DFT results

* CrNi₃ (P6₃/mmc), neutral missing Ni atom, Ni-rich environment, 24 atoms per supercell: DFT-HSE06 (remark: doubtful: it includes the strain energy of another functional's geometry) defect formation energy 0.70 eV
* La₂Hf₃O₉ (I23), neutral missing O atom (site 2 of 2), 28 atoms per supercell, pure elements as reference: DFT-HSE06 defect formation energy 5.85 eV
* Rb₂MnCl₅Br (I4mm), neutral missing Mn atom, 36 atoms per supercell, pure elements as reference: DFT-r2SCAN defect formation energy 6.34 eV
* Y₄Ni₃Bi₈ (P4̄m2), neutral Ni self-interstitial, 30 atoms per supercell, pure elements as reference: DFT-r2SCAN defect formation energy 0.06 eV